crystal, case, functional, remark, relative weight of the specified vibration in the band [%]
"bare Si(100), with buckled dimers (p(2×2))", "band of the rock of CH3 bonded to Si (mixed with the antisymmetric Si-C stretch of CH3 bonded to Si; the 2nd highest in wavenumber of 3 such; 2 modes per cell) at the reacting site after the step SiMe3(NMe2) → SiMe3* + NMe2*, 1.2 nm² cell", r²SCAN+rVV10, the product may have lower forms, 60
(101)-oriented alpha-cristobalite SiO2 with 4.9 Q3 Si-OH surface sites per nm², "band of the Hf-O stretch of OH bonded to Hf (mixed with the motion of the slab's own bonds; the highest in wavenumber of 3 such; one mode per cell) at the reacting site before the step Hf-O-H* + ZrCl4 → Hf-O-ZrCl3* + HCl (earlier: HfCl4 binds at O-H and loses Cl as HCl, then H2O replaces the grafted group's Cl with OH, releasing HCl (three times)), 1.6 nm² surface cell", r²SCAN+rVV10, "less sure, as it couples to atoms that were held", 65